Crystal	Space group	Case	Method	Conduction-band effective mass [m_0]
Nb₂Pd₃Se₈	Pbam	-3.6% strain along [100], no Poisson relaxation	DFT (PBEsol)	0.51